DFT results

Formula & Symmetry & Case & Functional & Remark & Result \\
\hline
monoclinic ordered Nb$_{2}$CSe$_{0.5}$S$_{0.5}$Te & #8 & (100) plane strained biaxially by +0.5% & DFT (LDA) & - & density of states N(E) averaged over approximately E$_{F}$ ± 0.2 eV 0.180 states/eV per atom \\
MgSnO2 & I4mm & +1% biaxial strain in the (100) plane, other dimensions held & r²SCAN+D3(BJ) & - & lowest zone-center optical phonon frequency (negative if imaginary) 216.6 1/cm \\
orthorhombic LaAlO$_{3}$ & #74 & - & DFT (PBEsol) & without LO-TO splitting & maximum zone-center phonon frequency (no LO-TO splitting) 755 1/cm \\
hexagonal Sc$_{3}$RuAl$_{3}$Sn$_{2}$ & #189 & - & DFT (PBEsol) & doubtful & resistivity ρ at 300 K 60.1 μΩ cm \\